Calculations on decomposition of adsorbed Al(CH2CHCH2)(C2H5)2 to adsorbed Al(C2H5)2 and adsorbed CH2CHCH2 on Al/Co-terminated CoAl(110) with harmonic transition-state theory on optB88-vdW//rev-vdW-DF2 (remark: the same calculation in rev-vdW-DF2 missed its lab check on barriers; a bond is so stretched that an adsorbate may be little more than its pieces; the saddle has no imaginary mode on a rigid slab) yield a log10 of the rate constant of the forward reaction in s⁻¹ at 200 °C of 11.1, a log10 of the rate constant of the forward reaction in s⁻¹ at 300 °C of 11.4 and a log10 of the rate constant of the forward reaction in s⁻¹ at 400 °C of 11.6. With r2SCAN ΔSCF on r2SCAN+rVV10 geometries, we obtain for a Mo atom (bonded to O and 4 Cl, and to O of the surface) of intact adsorbed MoOCl4 on O-precovered Ru(0001) (0.25 ML, hcp sites, 2×2) (coverage 0.99 per nm²) (remark: its lab check passed, but had no case like this; its calibration, in a metal, may not carry over; at best metastable, as a reacted form is lower; less sure for a transition metal in a compound) a Mo 3d5/2 core-level binding energy (CLBE, Fermi-level reference, aligned to one measured peak) of 229.69 eV. Calculations on the CTB on (111) in cubic platinum (#225) (under 3% tensile strain along the plane's normal, counting the work against that constant stress) with r²SCAN (remark: not checked against measurements) yield a fault energy per unit area of 120 mJ/m². Calculations on F on O's site in amorphous In-Ga oxide (In:Ga = 2:1) (at an O site originally bonded to Ga at 1.92 Å, Ga at 1.93 Å, In at 2.12 Å, In at 2.17 Å, Fermi level at the conduction band minimum, against ½F2 and ½O2) with r²SCAN (remark: a learned potential made the glass; not checked against measurements; one site in one model) yield a formation energy in charge state +1 of -0.91 eV and a formation energy in charge state -1 of 2.68 eV. With PBEsol on rescaled r2SCAN geometries, we obtain for an isolated [111] nanowire with a diameter of 0.6 nm, made of cubic molybdenum (#229) (5 atoms per repeat) (remark: not checked against measurements) a formation energy per atom relative to the parent bulk crystal at 0 K of 2.141 eV per atom and an effective surface energy γ_eff at 0 K (excess energy per nominal area) of 3.36 J/m^2. With LDA, we obtain for strontium-doped zinc blende ZnO, 16.7 at.% on the cation sublattice (stress-free, one quasi-random Zn40Sr8O48 cell) (remark: the same calculation in HSE06 missed its lab check) a calculated VBM–CBM gap (counting any defect levels) of 1.14 eV. Calculations on Ti in solid solution in hexagonal zirconium (#194) with optB86b-vdW on r2SCAN geometries (remark: the same calculation in r2SCAN missed its lab check on differences between solutes) yield a Q_vac (equilibrium, from the most stable site) of 2.98 eV. Calculations on a Ga atom (bonded to 4 O; 3.03 Å from the defect) at interstitial H (charge +1; as a hydroxyl; nearest metals Ga at 2.6 Å, In at 2.6 Å, Ga at 2.7 Å, In at 2.8 Å and In at 3.0 Å) in amorphous In-Ga-Zn oxide (In:Ga:Zn = 2:3:1) with LAK on r2SCAN geometries (remark: such values missed their lab check; a learned potential made the glass) yield a nuclear quadrupole coupling constant C_Q of ⁷¹Ga of 12.4 MHz. With r2SCAN with half a core hole, we obtain for the O atom (of those within 4 Å) whose 1s level changes most at an O vacancy (charge 0) in amorphous form of Ga2O3 (remark: such values missed their lab check; a learned potential made the glass; some sites include a lasting rearrangement of the glass) an intensity-weighted mean energy of O K-edge absorption in the 528–548 eV range, averaged over 17 sites, with spectra broadened by 1 eV and calibrated to the measured peak of ZnO of 539.16 eV, an O K-edge XANES centroid energy (min. of 17 sites, range 528–548 eV, broadening 1 eV, calibrated to the expt. ZnO peak) of 538.60 eV, a highest of 17 site-resolved oxygen K-edge absorption centroids (taken from 528 to 548 eV, spectra broadened by 1 eV and calibrated to the experimental ZnO peak) of 539.60 eV, a site-to-site variation (1σ) in the O K-edge XAS centroid energy across 17 sites of 0.33 eV, a center of gravity of the O K-edge absorption from 528 to 548 eV (mean of the 12 sites coordinated to 3 Ga, 1 eV broadening, energy scale calibrated to the measured ZnO peak) of 539.20 eV and a center of gravity of the O K-edge absorption from 528 to 548 eV (mean of the 3 sites coordinated to 4 Ga, 1 eV broadening, energy scale calibrated to the measured ZnO peak) of 539.18 eV. With rev-vdW-DF2//r2SCAN+rVV10, we obtain for the etch step HCl(g) → Cl (on 1 Al) + H (on 1 O) (HCl splitting its H-Cl bond, starting over Al and O) on α-Al2O3 (0001), clean surface (1.37 nm² cell) (remark: not checked against measurements) an E(product) − E(separated reactants) of -2.06 eV. Calculations on the contact between (111)-oriented fcc Ir and (110)-oriented CsCl-type NiAl (listed from the bottom up, matched at 13:7 surface cells, strained by up to 1.4%, close-packed rows parallel) with PBEsol (remark: the same calculation in r2SCAN missed its lab check; an idealized interface) yield a work of adhesion between bottom Ir and top NiAl of 4.44 J/m^2. Calculations on the gas-phase reaction Al(N(CH3)2)2(MeCp) → Al(N(CH3)2)2 + MeCp with a collision-limit estimate on PBE0-D3(BJ) with Lindemann falloff (remark: not checked against measurements) yield a common logarithm of an upper bound to k in s⁻¹ at 300 °C, N2 bath gas at 100 Pa of -6.9.